Calculated properties

r²SCAN+D3(BJ) run on CsO4Br (space group I41/amd, no. 141), (001) face, 14.8 Å thick film finished: calculated electronic band gap = 4.31 eV
HSE06+D3(BJ) run on W2SeTe3 (space group Pm, no. 6), 2D sheet, layer count 2 finished: calculated electronic band gap = 0.00 eV